## tetragonal NiPd2Fe (space group #123), +2% biaxial strain in the (001) plane
GGA-PBEsol results
M_orb for the most magnetic atomic species: 0.070 μ_B
strain energy per atom: 6.888 meV per atom
average in-plane normal stress (+ tensile, − compressive): 4.012 GPa

## wurtzite MnS, at 1 GPa
GGA-PBEsol results
remark: not the ground state
M_orb for the most magnetic atomic species: 0.005 μ_B